1. Na₅InO₄ [Pmmn]: DD-r2SCANH with spin-orbit coupling calculated Eg 5.04 eV
2. ErMoO₄Cl [C2/m]: r2SCAN+rVV10 (remark: 4f levels left out) calculated Eg 2.89 eV